## ordered Ge1.5Si1.5N4 in Pm, #6, Al_Ge (site 3 of 3), 1 in 6
PET-OMat-S (machine-learned potential) results
energy of substitution: -1.56 eV

## ordered In0.625Al0.375P0.5As0.5 in P1, #1, Sn_In (site 2 of 5), 1 in 10
PET-OMat-S (machine-learned potential) results
energy of substitution: 0.48 eV

## FeCoNi2B4 in Pm, #6, Al_Fe, 1 in 4
DFT-PBE results
remark: doubtful: it includes the strain energy of another functional's geometry
energy of substitution: 1.42 eV

## Heusler LiAg2Sn, Cd_Ag, 1 in 16
DFT-PBE results
energy of substitution: 0.27 eV

## MnS in R-3m, #166, Ga_Mn, 1 in 14
DFT-r2SCAN results
remark: doubtful
energy of substitution: 1.63 eV

## hexagonal Li3P, Si_P, under +2% of biaxial strain in the (0001) plane, 1 in 18
DFT-r2SCAN results
remark: doubtful: it includes the strain energy of another functional's geometry
energy of substitution: 2.99 eV

## Mg2Al5 in I4/mmm, #139, Ag_Mg, 1 in 10
DFT-PBEsol results
energy of substitution: -0.17 eV

## Si6Ge5Sn in P3m1, #156, P_Si (site 4 of 6), 1 in 18
r²SCAN+rVV10 results
remark: doubtful: it includes the strain energy of another functional's geometry
energy of substitution: -0.04 eV

## ordered AlP0.8As0.2 in R3m, #160, S_P (site 1 of 4), 1 in 12
DFT-PBE results
remark: doubtful
energy of substitution: 0.51 eV

## ordered In0.4Al0.6As0.8Sb0.2 in Cm, #8, Te_As (site 4 of 4), 1 in 12
DFT-PBE results
remark: doubtful
energy of substitution: 0.73 eV

## La2Zn17 in R-3m, #166, Hf_La, 1 in 4
DFT-PBEsol results
energy of substitution: 1.76 eV

## In3Al3P2Sb4 in P3m1, #156, Se_P (next to 4 In), 1 in 6
PET-OMat-S (machine-learned potential) results
energy of substitution: -0.40 eV

## ordered In0.4Ga0.2Al0.4Sb in Cm, #8, Pb_Al (site 1 of 2), 1 in 6
PET-OMAD-S+D3(BJ) (machine-learned potential) results
energy of substitution: 0.83 eV

## hexagonal close-packed aluminium, substitutional Bi, 1-in-48 replacement
PBE+D3(BJ) results
remark: doubtful: it includes the strain energy of another functional's geometry
energy of substitution: 1.65 eV

## ordered Hf0.25Zr0.25Ti0.5Si in P-1, #2, Ge_Si (next to 1 Hf, 2 Si, 4 Ti and 2 Zr), 1 in 16
PET-OMat-S (machine-learned potential) results
energy of substitution: 0.34 eV

## Zn3SSeTe in P3m1, #156, Bi_S (site 2 of 2), 1 in 6
DFT-r2SCAN results
energy of substitution: 3.15 eV

## In4BAs2Sb3 in Cm, #8, Pb_In (next to 4 Sb), 1 in 12
PET-OMat-S (machine-learned potential) results
energy of substitution: 0.61 eV

## ordered TaW0.5Mo0.5C2 in C2, #5, N_C (next to 2 Mo, 3 Ta and 1 W), 1 in 12
DFT-PBEsol results
energy of substitution: -1.99 eV

## Mg2SiO4 in P-3m1, #164, F_O (site 1 of 2), 1 in 24
PBEsol+D3(BJ) results
remark: doubtful: it includes the strain energy of another functional's geometry
energy of substitution: 3.03 eV

## In3Ga4P5As2 in Cm, #8, Se_As (next to 3 Ga and 1 In), 1 in 4
DFT-PBE results
remark: doubtful
energy of substitution: 0.25 eV

## ordered W0.5Mo0.5S0.75Se1.25 in P3m1, #156, Fe_Mo (site 1 of 2), 1 in 6
MACE-MPA-0+D3(BJ) (machine-learned potential) results
energy of substitution: 2.04 eV

## TiAl2 in Cmmm, Ta substituting for Ti, 1 in 12
r²SCAN+SOC results
remark: doubtful: it includes the strain energy of another functional's geometry
energy of substitution: 0.45 eV

## ordered Ba0.5Sr0.5TiO3 in Cm, #8, Sc_Ti (site 1 of 2), 1 in 6
DFT-PBEsol results
energy of substitution: 1.55 eV

## InGa4Sb5 in Cm, Al substituting for Ga (site 2 of 4), 1 in 12
PBEsol+D3(BJ) results
remark: doubtful: it includes the strain energy of another functional's geometry
energy of substitution: 0.06 eV

## ordered Sb2Se0.5S2.5 in P21/m, #11, P_Se, 1 in 4
DFT-PBEsol results
energy of substitution: 1.51 eV

## AgTa2Sb3 in P-4m2, #115, Mg_Ag, 1 in 4
DFT-r2SCAN results
remark: doubtful: it includes the strain energy of another functional's geometry
energy of substitution: -0.56 eV

## ordered Sn0.25Si0.75O2 in C2, #5, Ga_Si (site 2 of 2), 1 in 6
SevenNet-0+D3(BJ) (machine-learned potential) results
energy of substitution: 5.32 eV

## ordered In0.25Ga0.25Al0.5P in Pm, #6, Sn_In, 1 in 4
PET-OMat-S+D3(BJ) (machine-learned potential) results
energy of substitution: 0.36 eV

## ThTiB4 in Cmmm, #65, Hf_Th, 1 in 4
DFT-r2SCAN results
energy of substitution: 0.32 eV

## ScTaC2 in R-3m, #166, S_C, 1 in 14
DFT-r2SCAN results
energy of substitution: -1.10 eV

## ordered Sn0.25Si0.25Ge0.5 in Pm, #6, Bi_Si (site 1 of 3), 1 in 6
revTPSS results
remark: doubtful: it includes the strain energy of another functional's geometry
energy of substitution: 0.79 eV

## BaCuZnAs2 in I-4m2, Hf substituting for Ba, 1 in 5
optB88-vdW results
remark: doubtful: it includes the strain energy of another functional's geometry
energy of substitution: 1.77 eV